Within r²SCAN, a La₂SnO₅(100) slab (Pnma) (2 O termination above LaSnO) is found to have a filled surface states above valence top of 0.41 eV, an empty surface states below conduction bottom of 2.60 eV and a tensile surface stress averaged over directions of 0.6 N/m. an antiperovskite Sr₃SnO(111) slab (O termination above Sr₃Sn and, on the other side, Sr₃Sn termination above O) was studied in r2SCAN+rVV10, where its mean surface energy equals 1.19 J/m² and its mean tensile surface stress averaged over directions equals -0.3 N/m. In_Cd in HgCd₃Te₄ (P4̄m2) (2f site at (0.5, 0.5, 0.25)) was studied in r2SCAN+rVV10 with HSE06 band edges, where its transition level below conduction band (+1/0) equals 0.01 eV. A dilute Mn dopant in Nb₆Zn₇ (R3̄m) was studied in r²SCAN (remark: it replaces Zn; with a chemical potential of -0.38 eV for the replaced atom), where its heat of solution from its element equals 0.09 eV. a KCuO₂(100) slab (Cmcm) (KCuO₂ termination above KCuO₂) was studied in r²SCAN, where its surface energy equals 0.29 J/m2. a CsN₃O₄(010) slab (Pca2₁) (Cs termination above O, O and N, from the bulk band edges) was studied in HSE06, where its electron affinity equals 2.34 eV. Within r²SCAN, a Tb₃GaO₆(010) slab (Cmc2₁) (2 O termination above O, from the bulk band edges) (remark: 4f levels left out) is found to have an electron affinity of 2.72 eV. Interstitial Sb in chalcostibite CuSbS2 (Pnma) was studied in HSE06 (remark: further charges may be stable), where its transition level above valence band (+3/+1) equals 0.50 eV, its transition level below conduction band (+3/+1) equals 1.12 eV, its transition level above valence band (+1/-1) equals 0.85 eV and its transition level below conduction band (+1/-1) equals 0.76 eV. Within r²SCAN, B on Si's site next to interstitial Mn in diamond cubic Si (Fd-3m) (remark: at or just beyond a band edge in HSE06) is found to have a transition level above valence band (0/-1) of 0.76 eV. Within r2SCAN with HSE06 band edges, Al_Zn in Mg₂ZnP₂ (P3m1) (under the most favorable growth conditions for the defect) is found to have a formation energy with Fermi level in mid gap of 0.48 eV. Sn vacancy in Ag2MgSnS4 (I-4) (in the growth that favours it most) was studied in r2SCAN with HSE06 band edges, where its formation energy with Fermi level in mid gap equals 2.71 eV. Within r2SCAN with HSE06 band edges, interstitial O in CaGeO3 wollastonite (P-1) is found to have a zero phonon line (electron capture at charge -1) of 2.96 eV, a relaxation energy (electron capture at charge -1) of 1.49 eV, a mean phonon energy (electron capture at charge -1) of 59 meV, a lower bound on the Huang Rhys factor (electron capture at charge -1) of 25.2, a classical barrier to nonradiative capture (electron capture at charge -1) of 0.36 eV and an emission peak if radiative (electron capture at charge -1) of 1.47 eV. Within r²SCAN, V_Ir⁰ in CaFeIrSi₂ (I4̄m2) (Ir-rich conditions) is found to have a defect formation energy of 3.02 eV. Within r²SCAN, a Cu₂TiTe₃(201̄) slab (C2/m) (Te termination above Te and Ti) is found to have a surface energy of 0.13 J/m2. Within r²SCAN, the (0001) surface of 3R-CaSi2 (R-3m) (ending in half a plane of Ca over Si) is found to have a tensile surface stress averaged over directions of 0.4 N/m. Within r²SCAN, the Os_Si + Si_Os antisite pair in DyOs₂Si₂ (I4/mmm) (charge: 0) is found to have an energy to exchange two nearby atoms of 2.72 eV.